First-principles data

We ran hybrid DFT (HSE06) on a vacant O site near the interface of SiO2 on 4H-SiC (0001) and (000-1) (0.9 Å into the amorphous SiO2 from interface 1, the Si face, (0001), of 4H-SiC against SiO2, total charge 0, reaction: Si-Si + H2O → Si-OH + H-Si) (remark: one path at one site in one model; the bonds that change differ from those named; an end point may not be fully relaxed; not checked against measurements) and found that its IS energy referenced to the separated reactants, neutral site and gas-phase H2O is -0.15 eV and its energy of the reaction-path end point relative to the neutral site and H2O at infinite separation is -0.42 eV.
We ran r2SCAN+rVV10 on a normal As-As bond close to the interface between Al2O3 and the As-terminated In0.5Ga0.5As(001) surface (1.2 Å into the In0.5Ga0.5As from interface 1, the upper As-terminated (001) face of In0.5Ga0.5As against Al2O3, total charge 0, reaction: among the atoms of As-As + H2O, a step that breaks As-Al and O-H and forms As-H) (remark: one path at one site in one model; not checked against measurements) and found that its IS energy referenced to the separated reactants, neutral site and gas-phase H2O is -0.40 eV and its energy of the reaction-path end point relative to the neutral site and H2O at infinite separation is -0.97 eV.